DFT results

| formula | symmetry | functional | hyperbolic spectral bandwidth Δ(ħω) [eV] | mean interband ε″ (800–2500 nm) |
|---|---|---|---|---|
| Ni5AlSb | No. 123 | DFT-r2SCAN | 0.00 | 65 |
| Ti6Sn2As | No. 189 | DFT-r2SCAN | 0.00 | 42 |